Simulation summary

Na3SI in R3m was studied in PBEsol+D3, where its atomic volume equals 28.6 Å³ per atom.
GST124 (GeSb2Te4) in R-3m (+1.5% biaxial strain in the (10-10) plane) was studied in GGA-PBEsol, where its unit-cell edge length a equals 4.206 Å, its cell length c equals 39.40 Å, its D_calc equals 6.713 g/cm³, its average nearest-neighbour interatomic distance equals 2.967 Å, its shortest Sb–X distance (X in the first shell) equals 2.989 Å and its distance from antimony to the furthest atom in its first coordination sphere equals 3.184 Å. Experimentally, unstrained GeSb2Te4 (stable, layered, R-3m) has a density of 6.467 g/cm³ (calculated from lattice parameters). Experimentally, unstrained GeSb2Te4 (trigonal, R-3m) has a = 4.25, c = 41 Å.
CdGe2SiS5 in Cm was studied in HSE06@PBE, where its calculated minimum direct band gap equals 1.484 eV.
ScSbSeTe2 in Cm was studied in GGA-PBEsol, where its mean distance between the scandium site and the 6 closest atoms equals 2.862 Å.
Within MACE-MPA-0 (machine-learned potential), Co2NCl in P3m1 (remark: doubtful: it relaxed to a cell whose proportions differ from the given one's by over 8%; without LO-TO splitting) is found to have a maximum zone-center phonon frequency (no LO-TO splitting) of 394 cm⁻¹.
WMoS4 in R3m was studied in PBE+D3(BJ), where its effective mass of electrons equals 0.61 m0.
NbWSe2Te2 in P3m1 (-2% biaxial strain in the (0001) plane) was studied in DFT-LDA, where its atomic volume equals 21.7 Å³ per atom.
CaLaAlO4 in I4mm was studied in GGA-PBEsol, where its θ_D from elastic constants equals 598.7 K.
Within LAK, Mo6SbS8 in R-3 is found to have a density of states within about 0.4 eV of the Fermi energy of 0.334 states/eV per atom.
InGaAlP3 in P3m1 (P3m1 order with 0% unlike pairs) was studied in PBE+D3(BJ) (remark: doubtful: it includes the strain energy of another functional's geometry), where its total energy with respect to the P3m1 configuration with 33% unlike-atom pairs equals -0.728 meV/atom.
A 2D sheet of Ga2TeSe (+2% uniaxial strain along a shortest lattice vector) was studied in r2SCAN meta-GGA (remark: doubtful), where its electron affinity χ equals 4.36 eV.
Within r2SCAN meta-GGA, TiIr2PtSi4 in Pm is found to have a unit-cell edge length a of 5.718 Å, a unit-cell edge length b of 3.684 Å, a cell length c of 5.975 Å, a D_calc of 10.10 g/cm³, an average nearest-neighbour interatomic distance of 2.414 Å and a ∠(a, c) of the conventional cell of 104.8 deg.
Within rev-vdW-DF2, PbSnSSe in Amm2 (-1% uniaxial strain along [100]) is found to have a hole effective mass m_h* harmonically averaged over directions of 0.141 m0, an energy relative to the unstrained structure of 0.465 meV/atom and a uniaxial tensile stress (negative in compression) of -0.541 GPa.
Within r2SCAN meta-GGA, SrNi2As2 in I4/mmm (+2.4% biaxial strain in the (001) plane) is found to have a density of states within about 0.2 eV of the Fermi energy of 0.529 states/eV per atom.
Within GGA-PBEsol, Ti5RuAl10 in P4mm is found to have a calculated electronic band gap of 0.00 eV.
Within r2SCAN+D3(BJ), orthorhombic silicon diselenide (+0.5% biaxial strain in the (100) plane) is found to have an effective mass of electrons of 0.68 m0.
Within GGA-PBE, NaCuB2Te4 in I422 (at 4 GPa) is found to have a density of states within about 0.2 eV of the Fermi energy of 0.135 states/eV per atom.
Within GGA-PBE, ZrNb4VN6 in P3m1 is found to have a density of states within about 0.4 eV of the Fermi energy of 0.536 states/eV per atom.
TaTi3C4 in Pm-3m was studied in GGA-PBE, where its calculated electronic band gap equals 0.00 eV.
Within PET-OMat-S (machine-learned potential), Ti3C2 in R3m (+1% biaxial strain in the (0001) plane) is found to have an atomic volume of 12.4 Å³ per atom.
MoCu5 in R-3c was studied in MACE-MPA-0 (machine-learned potential), where its incompressibility equals 165 GPa.
Within DFT-LDA, BAl3Sb4 in P-4m2 is found to have a calculated electronic band gap of 0.17 eV.
Within GGA-PBE, tin carbide (SnC) in P6_3mc (started as P63mc (form 2)) is found to have a D_calc of 6.602 g/cm³, an average nearest-neighbour interatomic distance of 2.201 Å, a unit-cell edge length a of 3.595 Å, a cell length c of 17.63 Å and a min. NN distance for Sn of 2.200 Å.
CsVF5 in Pmc2_1 was studied in r2SCAN meta-GGA, where its largest local spin magnetic moment μ_spin equals 0.960 μ_B.